Computed values

We ran DFT-r2SCAN on an O atom (bonded to 4 Ga; 3.78 Å from the defect) at an O vacancy holding one H (charge -1; as H on metal; the missing O was bonded to 3 Ga; nearest metals Ga at 1.9 Å, Ga at 2.0 Å, Ga at 2.2 Å, Ga at 3.0 Å and Ga at 3.2 Å) in am-Ga2O3 (remark: not checked against measurements; a learned potential made the glass; metals trap two of the electrons; without the cell's charged background, about 0.2 eV higher per unit of positive charge; with the core hole its sign may differ) and found that its initial-state O 1s core-level binding energy shift relative to the O average in the defect-free film is 0.17 eV and its initial-state ΔBE(O 1s) vs. the same atom without the defect is -0.04 eV.
We ran DFT-r2SCAN on an O atom (bonded to 1 Ga and 2 Zn; 3.23 Å from the defect) at an O vacancy holding one H (charge -1; as H on metal; the missing O was bonded to 1 Ga and 2 Zn; nearest metals Zn at 1.4 Å, Ga at 1.8 Å, Zn at 2.0 Å, Zn at 3.4 Å and In at 3.6 Å) in a-In–Ga–Zn–O with cation ratio In:Ga:Zn = 1:1:4 (remark: not checked against measurements; a learned potential made the glass; it may ionize in a larger cell; metals trap two of the electrons, and in HSE06 such forms are almost never as stable as charge +1; without the cell's charged background, about 0.2 eV higher per unit of positive charge; with the core hole its sign may differ) and found that its initial-state O 1s core-level binding energy shift relative to the O average in the defect-free film is -0.51 eV and its initial-state ΔBE(O 1s) vs. the same atom without the defect is -0.17 eV.
When an O atom (bonded to 2 In and 1 Ga; 3.01 Å from the defect) at an O vacancy (charge 0; the missing O was bonded to 2 In, 1 Ga and 1 Zn; nearest metals Zn at 1.5 Å, Ga at 1.7 Å, In at 2.2 Å, In at 2.7 Å and In at 3.2 Å) in amorphous In-Ga-Zn oxide (In:Ga:Zn = 3:2:1) is calculated with DFT-r2SCAN (remark: not checked against measurements; a learned potential made the glass; with the core hole its sign may differ), the initial-state O 1s core-level binding energy shift relative to the O average in the defect-free film is -0.03 eV and the initial-state ΔBE(O 1s) vs. the same atom without the defect is 0.06 eV.
When an O atom (bonded to 3 In and 1 Zn; 2.90 Å from the defect) at interstitial H (charge -1; as a hydroxyl; nearest metals Zn at 2.3 Å, Zn at 2.6 Å, In at 2.7 Å, In at 2.9 Å and In at 2.9 Å) in a-In–Ga–Zn–O with cation ratio In:Ga:Zn = 5:1:6 is calculated with DFT-r2SCAN (remark: not checked against measurements; a learned potential made the glass; it may ionize in a larger cell; metals trap two of the electrons, and in HSE06 such forms are almost never as stable as charge +1; includes a lasting rearrangement of the glass; without the cell's charged background, about 0.2 eV higher per unit of positive charge; with the core hole its sign may differ), the initial-state O 1s core-level binding energy shift relative to the O average in the defect-free film is 0.16 eV and the initial-state ΔBE(O 1s) vs. the same atom without the defect is -0.08 eV.
We ran DFT-r2SCAN on an O atom (bonded to 1 In and 3 Ga; 3.20 Å from the defect) at an O vacancy (charge +2; the missing O was bonded to 3 Ga; nearest metals Ga at 1.6 Å, Ga at 2.3 Å, Ga at 3.0 Å, Ga at 3.2 Å and Ga at 3.3 Å) in amorphous In-Ga-Zn oxide (In:Ga:Zn = 1:4:1) (remark: not checked against measurements; a learned potential made the glass; includes a lasting rearrangement of the glass; without the cell's charged background, about 0.2 eV higher per unit of positive charge; with the core hole its sign may differ) and found that its initial-state O 1s core-level binding energy shift relative to the O average in the defect-free film is 0.25 eV and its initial-state ΔBE(O 1s) vs. the same atom without the defect is 0.02 eV.
We ran DFT-r2SCAN on an O atom (bonded to 1 In and 3 Zn; 3.85 Å from the defect) at interstitial H (charge -1; as a hydroxyl; nearest metals Zn at 2.5 Å, In at 2.8 Å, In at 3.0 Å, In at 3.1 Å and Zn at 3.2 Å) in a-In–Ga–Zn–O with cation ratio In:Ga:Zn = 2:1:2 (remark: not checked against measurements; a learned potential made the glass; metals trap two of the electrons, and in HSE06 such forms are almost never as stable as charge +1; without the cell's charged background, about 0.2 eV higher per unit of positive charge; with the core hole its sign may differ) and found that its initial-state O 1s core-level binding energy shift relative to the O average in the defect-free film is -0.28 eV and its initial-state ΔBE(O 1s) vs. the same atom without the defect is -0.14 eV.
We ran DFT-r2SCAN on an O atom (bonded to 2 In and 1 Zn; 2.59 Å from the defect) at an O vacancy holding one H (charge -1; as H on metal; the missing O was bonded to 3 In and 1 Zn; nearest metals In at 2.2 Å, In at 2.2 Å, Zn at 2.3 Å, In at 2.3 Å and In at 3.1 Å) in amorphous In-Zn-O with In:Zn = 1:2 (remark: not checked against measurements; a learned potential made the glass; it may ionize in a larger cell; metals trap two of the electrons, and in HSE06 such forms are almost never as stable as charge +1; without the cell's charged background, about 0.2 eV higher per unit of positive charge; with the core hole its sign may differ) and found that its initial-state O 1s core-level binding energy shift relative to the O average in the defect-free film is -0.30 eV and its initial-state ΔBE(O 1s) vs. the same atom without the defect is 0.16 eV.
When an O atom (bonded to 4 In; 2.94 Å from the defect) at interstitial H (charge -1; as a hydroxyl; nearest metals In at 2.6 Å, In at 2.7 Å, In at 2.9 Å, In at 3.2 Å and In at 3.2 Å) in am-In2O3 is calculated with DFT-r2SCAN (remark: not checked against measurements; a learned potential made the glass; metals trap two of the electrons, and in HSE06 such forms are almost never as stable as charge +1; includes a lasting rearrangement of the glass; without the cell's charged background, about 0.2 eV higher per unit of positive charge; with the core hole its sign may differ), the initial-state O 1s core-level binding energy shift relative to the O average in the defect-free film is -0.42 eV and the initial-state ΔBE(O 1s) vs. the same atom without the defect is 0.09 eV.
When an O atom (bonded to 3 Ga; 3.20 Å from the defect) at an O vacancy with one H 3.0 Å away (charge -1; as H on metal; the missing O was bonded to 3 Ga; the metals nearest to the vacant site are Ga at 1.4 Å, Ga at 1.7 Å, Ga at 2.2 Å, Ga at 3.5 Å and Ga at 3.5 Å) in amorphous In-Ga oxide (In:Ga = 1:5) is calculated with DFT-r2SCAN (remark: not checked against measurements; a learned potential made the glass; metals trap two of the electrons, and in HSE06 such forms are almost never as stable as charge +1; includes a lasting rearrangement of the glass; without the cell's charged background, about 0.2 eV higher per unit of positive charge; with the core hole its sign may differ), the initial-state O 1s core-level binding energy shift relative to the O average in the defect-free film is -0.04 eV and the initial-state ΔBE(O 1s) vs. the same atom without the defect is -0.05 eV.
We ran DFT-r2SCAN on an O atom (bonded to 2 In and 1 Ga; 3.19 Å from the defect) at interstitial H (charge -1; as H on metal; nearest metals Ga at 1.7 Å, In at 1.8 Å, Ga at 2.7 Å, In at 3.1 Å and Ga at 3.3 Å) in amorphous In-Ga-O with In:Ga = 1:1 (remark: not checked against measurements; a learned potential made the glass; usually not the lowest form at this charge; includes a lasting rearrangement of the glass; without the cell's charged background, about 0.2 eV higher per unit of positive charge; with the core hole its sign may differ) and found that its initial-state O 1s core-level binding energy shift relative to the O average in the defect-free film is -0.18 eV and its initial-state ΔBE(O 1s) vs. the same atom without the defect is 0.10 eV.
We ran DFT-r2SCAN on an O atom (bonded to 1 Ga and 2 Zn; 3.26 Å from the defect) at an O vacancy (charge 0; the missing O was bonded to 4 Zn; nearest metals Zn at 1.6 Å, Zn at 1.8 Å, Zn at 1.8 Å, Zn at 2.9 Å and Zn at 3.1 Å) in a-In–Ga–Zn–O with cation ratio In:Ga:Zn = 1:3:6 (remark: not checked against measurements; a learned potential made the glass; with the core hole its sign may differ) and found that its initial-state O 1s core-level binding energy shift relative to the O average in the defect-free film is -0.27 eV and its initial-state ΔBE(O 1s) vs. the same atom without the defect is -0.02 eV.
We ran DFT-r2SCAN on an O atom (bonded to 1 In and 3 Zn; to 1 In and 2 Zn without the defect; 2.93 Å from the defect) at interstitial H (charge -1; as a hydroxyl; nearest metals Ga at 2.3 Å, Zn at 2.5 Å, Zn at 3.0 Å, In at 3.2 Å and Zn at 3.4 Å) in a-In–Ga–Zn–O with cation ratio In:Ga:Zn = 1:3:2 (remark: not checked against measurements; a learned potential made the glass; metals trap two of the electrons, and in HSE06 such forms are almost never as stable as charge +1; without the cell's charged background, about 0.2 eV higher per unit of positive charge; with the core hole its sign may differ) and found that its initial-state O 1s core-level binding energy shift relative to the O average in the defect-free film is 0.34 eV and its initial-state ΔBE(O 1s) vs. the same atom without the defect is 0.26 eV.
We ran DFT-r2SCAN on an O atom (bonded to 4 In; 3.38 Å from the defect) at an O vacancy holding one H (charge -1; as H on metal; the missing O was bonded to 4 In; nearest metals In at 2.0 Å, In at 2.3 Å, In at 2.3 Å, In at 2.3 Å and In at 3.6 Å) in amorphous In-Ga oxide (In:Ga = 3:1) (remark: not checked against measurements; a learned potential made the glass; it may ionize in a larger cell; metals trap two of the electrons, and in HSE06 such forms are almost never as stable as charge +1; without the cell's charged background, about 0.2 eV higher per unit of positive charge; with the core hole its sign may differ) and found that its initial-state O 1s core-level binding energy shift relative to the O average in the defect-free film is 0.01 eV and its initial-state ΔBE(O 1s) vs. the same atom without the defect is 0.09 eV.
When an O atom (bonded to 3 In; 3.00 Å from the defect) (the lower in shift of 2 such) at an O vacancy (charge +2; the missing O was bonded to 3 In and 1 Zn; nearest metals Zn at 2.0 Å, In at 2.4 Å, In at 2.5 Å, In at 2.6 Å and In at 3.3 Å) in amorphous In-Zn oxide (In:Zn = 2:1) is calculated with DFT-r2SCAN (remark: not checked against measurements; a learned potential made the glass; without the cell's charged background, about 0.2 eV higher per unit of positive charge; with the core hole its sign may differ), the initial-state O 1s core-level binding energy shift relative to the O average in the defect-free film is -0.08 eV and the initial-state ΔBE(O 1s) vs. the same atom without the defect is 0.32 eV.
We ran DFT-r2SCAN on an O atom (bonded to 2 In, 1 Ga and 1 Zn; 3.99 Å from the defect) at interstitial H (charge -1; as H on metal; nearest metals In at 1.8 Å, Ga at 1.9 Å, Ga at 2.7 Å, Ga at 3.2 Å and In at 3.2 Å) in a-In–Ga–Zn–O with cation ratio In:Ga:Zn = 2:1:1 (remark: not checked against measurements; a learned potential made the glass; the structure isn't a minimum in HSE06; usually not the lowest form at this charge; includes a lasting rearrangement of the glass; without the cell's charged background, about 0.2 eV higher per unit of positive charge; with the core hole its sign may differ) and found that its initial-state O 1s core-level binding energy shift relative to the O average in the defect-free film is 0.38 eV and its initial-state ΔBE(O 1s) vs. the same atom without the defect is -0.25 eV.
We ran DFT-r2SCAN on an O atom (bonded to 3 In and 1 Zn; 3.65 Å from the defect) at an O vacancy with one H 4.1 Å away (charge -1; as H on metal; the missing O was bonded to 3 In and 1 Ga; the metals nearest to the vacant site are In at 1.6 Å, In at 1.7 Å, In at 2.5 Å, In at 3.3 Å and In at 3.4 Å) in a-In–Ga–Zn–O with cation ratio In:Ga:Zn = 4:1:1 (remark: not checked against measurements; a learned potential made the glass; it may ionize in a larger cell; metals trap two of the electrons, and in HSE06 such forms are almost never as stable as charge +1; without the cell's charged background, about 0.2 eV higher per unit of positive charge; with the core hole its sign may differ) and found that its initial-state O 1s core-level binding energy shift relative to the O average in the defect-free film is -0.03 eV and its initial-state ΔBE(O 1s) vs. the same atom without the defect is -0.07 eV.